With DFT-r2SCAN, we obtain for B on Si's site next to interstitial H in 4H-SiC (P63mc) (4H polytype, charge 0, C3v symmetry, local vibrational mode: the highest of 3, mainly a stretch of C-H) (remark: the neighbours' giving way would lower it by roughly 1%) an anharmonic fundamental wavenumber (along this mode alone) of 2979 cm-1, an anharmonic first-overtone wavenumber of 5895 cm-1, an anharmonic fundamental wavenumber (with D in place of H) of 2187 cm-1, an anharmonic H/D wavenumber ratio of 1.362 and an anharmonic change of the wavenumber (from the harmonic one) of -2.8 %. With rev-vdW-DF2, we obtain for an adlayer of MoCp on Mo/Si-terminated tetragonal MoSi2(110) (1.61 nm² cell) (remark: not checked against measurements) a mean formation energy per adsorbate (0.6 per nm², against Mo(s), CH4(g) and H2(g)) of 5.02 eV, a mean formation energy per adsorbate (1.9 per nm², against Mo(s), CH4(g) and H2(g)) of 4.65 eV, a mean formation energy per adsorbate (2.5 per nm², against Mo(s), CH4(g) and H2(g)) of 4.81 eV, a mean formation energy per adsorbate (3.7 per nm², against Mo(s), CH4(g) and H2(g)) of 4.96 eV and a mean formation energy per adsorbate (4.3 per nm², against Mo(s), CH4(g) and H2(g)) of 5.07 eV. Calculations on the isolated neutral Ni–Ta diatomic system (lowest electronic state found, spin-unrestricted) with scalar-relativistic ωB97M-V (remark: unlike r2SCAN's) yield a net number of unpaired spins (0.4 Å apart) of 1 and a net number of unpaired spins (0.45 Å apart) of 1. Calculations on the isolated neutral Co–Re diatomic system (lowest electronic state found, classical scattering by the repulsive part of the potential, Co striking Re at rest, by laboratory energy) with scalar-relativistic r2SCAN (remark: not checked against measurements) yield a nuclear stopping cross section (at 132 eV) of 189 eV Å², a nuclear stopping cross section (at 395 eV) of 379 eV Å², a nuclear stopping cross section (at 1316 eV) of 747 eV Å² and a nuclear stopping cross section (at 3949 eV) of 1260 eV Å². With TASK on r2SCAN geometries, we obtain for antimony-doped 4H-SiC (P6_3mc) containing 1.0×10²¹ cm⁻³ of substitutional Sb_C (2.08% of that sublattice) (periodic array of neutral dopants, site beside 4 Si (hexagonal), at the undoped r2SCAN lattice, site symmetry 3m, no spin-orbit coupling) (remark: not checked against measurements; another form is close in energy, and other methods may prefer it) a shift on doping of the lowest level into which the valence band edge splits of -0.360 eV, a spectral weight of the lowest level into which the valence band edge splits of 34 %, a shift on doping of the second-lowest level into which the valence band edge splits of 0.290 eV and a spectral weight of the second-lowest level into which the valence band edge splits of 60 %. With PBE0-D3(BJ), we obtain for the gas-phase reaction HfCl3(SH) → HfCl3 + SH (remark: not checked against measurements) a bond dissociation enthalpy at 298 K of 385.0 kJ/mol and a reaction entropy at 298 K and 1 bar of 137 J/(mol K). With DD-PBE0, we obtain for self-trapped holes (a peroxide at charge +2) in amorphous InGaZnO4 (cooled at 3 K/ps) (on atoms within a few Å of an O site at the top of the valence band, originally bonded to Ga at 1.84 Å, Ga at 1.90 Å, Zn at 1.97 Å, In at 2.22 Å, Fermi level at the conduction band minimum, against the perfect film) (remark: a learned potential made the glass; not checked against measurements, and a related check on crystals missed; one site in one model) a formation energy (charge +2) of 4.30 eV. Calculations on the isolated neutral Ar–As diatomic system (lowest electronic state found, relative to the separate atoms) with scalar-relativistic ωB97M-V (remark: not checked against measurements) yield an interaction energy (1.8 Å apart) of 5.239 eV, an interaction energy (2 Å apart) of 3.003 eV, an interaction energy (2.2 Å apart) of 2.031 eV, an interaction energy (2.4 Å apart) of 1.432 eV, an interaction energy (2.6 Å apart) of 0.778 eV and an interaction energy (2.8 Å apart) of 0.409 eV. With DFT-r2SCAN, we obtain for Hf₀.₅Zr₀.₅O₂, tetragonal, S.G. P42/nmc, 6.25% of cation sites occupied by Ti (clamped to the polar phase's (111) plane at 0% biaxial strain, in its own lowest orientation, one quasi-random Hf15Zr15Ti2O64 cell) (remark: the same calculation in r2SCAN+rVV10 missed its lab check) an energy relative to the polar Pca21 film of 35.6 meV per formula unit. Calculations on Rh_4 on α-cristobalite SiO₂(101) with 4.9 Cl/nm² (lowest form found, unreacted with the surface) with HSE06+D3(BJ)//r2SCAN+rVV10 (remark: the same calculation in r2SCAN+rVV10 missed its lab check; rests on an intact structure that is metastable against reacting with the surface) yield a binding energy per atom against isolated adatoms (positive if bound) of 1.04 eV, a binding energy per atom against free atoms (positive if bound) of 2.27 eV and an energy to split into adsorbed clusters of 2 and 2 atoms of 2.88 eV. Calculations on the reaction [C2H5S]* + Mo(CO)6 → [C2H5S]Mo(CO)5* + CO at a full inhibitor layer of ethanethiol (bound by EtSH + OH* → C2H5S* + H2O; 4.5 per nm²), less one molecule per cell, on a-Al₂O₃ (7.2 OH/nm²) (1.11 nm² cell, gas at 10 Pa) with transition-state theory on optB88-vdW//r2SCAN+rVV10 (remark: not checked against measurements; one patch of a glass that a learned potential made; the slab has a lower form; with estimated vibrations) yield a log10 of the net rate per site in s⁻¹, ignoring competing reactions (150 °C) of -6.3, a log10 of the net rate per site in s⁻¹, ignoring competing reactions (250 °C) of -5.1 and a log10 of the net rate per site in s⁻¹, ignoring competing reactions (350 °C) of -4.2. With r2SCAN-D4//rev-vdW-DF2, we obtain for solid Nb(C2H6Se)Cl5 (C2H6Se has SMILES C[Se]C) (molecular crystal, space group Cmc21, 2 formula units per primitive cell) (remark: the same calculation in rev-vdW-DF2 missed its lab check on differences between like compounds; melting and decomposition are ignored; this method overstates metal-organics' vapor pressures, on average over tenfold) a log10 of the vapor pressure in Pa (25 °C) of 1.1, a log10 of the vapor pressure in Pa (50 °C) of 2.2, a log10 of the vapor pressure in Pa (100 °C) of 3.9, a log10 of the vapor pressure in Pa (150 °C) of 5.2 and a sublimation temperature at a vapor pressure of 1 Torr of 322 K.